Computed values

low-density a-InGaZnO4 (5.24 g/cm³) with interstitial F, mean across sites, E_F at CBM, reservoir ½F2 by HSE06 (relaxed in HSE06) (remark: a learned potential made the glass; not checked against measurements) => formation energy at charge -1 -3.30 eV